Calculated properties

formula; system; method; remark; result
CH4 adsorbed on the bare a-InGaZnO4 surface (a = amorphous); coverage 0.86 per nm², intact; r2SCAN+rVV10; one small patch, and a learned potential made the glass; "surface deformation energy 0.03 eV; deformation energy of the adsorbate 0.03 eV; adsorbate-surface interaction energy E_int at the adsorbed geometry -0.47 eV; nonlocal dispersion contribution to the adsorption energy -0.13 eV; zero-point vibrational energy difference upon adsorption 0.03 eV; maximum harmonic frequency of the adsorbate 3144 1/cm"
OH-covered am-SiO2 in a rearranged geometry, with 4.1 × 10¹⁴ OH/cm² replaced by F; 1.45 nm² cell; r2SCAN+rVV10; "a rebuilt layer, which a real surface needn't reach; from a provisional projection; one patch of a glass that a learned potential made"; "mean ICOHP per F–Si bond, added F with 1 Si neighbours -9.22 eV; mean fluorine–silicon bond order (ICOBI) for added fluorine bound to 1 Si 0.69"